DFT results

C_Hf near the a-HfO2/a-SiO2 interface, 0.1 Å into the amorphous SiO2 from interface 2, at a site bonded to 7 O
functional: HSE06
remark: one site in one model
net spin moment, q = -4: 0.00 Bohr magnetons
nearest-neighbour distance of the C atom (C–O), q = -4: 1.237 Å
Q(C) from IAO analysis, charge state -4: -0.17 e

an O vacancy with added H near the interface of Al2O3 on In-terminated InAs(001), 0.4 Å into the amorphous Al2O3 from interface 1, the upper cation-terminated (001) face of InAs against Al2O3
functional: HSE06
remark: one site in one model
net spin moment, q = -1: 0.00 Bohr magnetons
nearest-neighbour distance of the H atom (H–Al), q = -1: 1.608 Å
Q(H) from IAO analysis, charge state -1: -0.26 e

interstitial N atom in the vicinity of the a-Al2O3/a-InGaZnO4 interface, 1.1 Å into the amorphous InGaZnO4 from interface 1, bonded to 1 Ga + 2 O at charge +3, bonded to 1 Al + 1 Ga + 1 O + 1 Zn at charge -1
functional: HSE06
remark: one site in one model
net spin moment, q = -1: 0.00 Bohr magnetons
nearest-neighbour distance of the N atom (N–O), q = -1: 1.459 Å
Q(N) from IAO analysis, charge state -1: -0.65 e

Si dangling bond (backed by three Si) with added SH near the HfSiO4/Si(001) interface, 0.6 Å into the Si from interface 2, the lower (001) face of Si against HfSiO4
functional: HSE06
remark: one site in one model; its depth differs with its charge
net spin moment, q = 0: 0.00 Bohr magnetons